First-principles data

With DFT-PBEsol, we obtain for monoclinic HfPbRb2Se4 in P2/m, #10 a mean distance from the Rb site to its 6 nearest neighbours of 3.403 Å.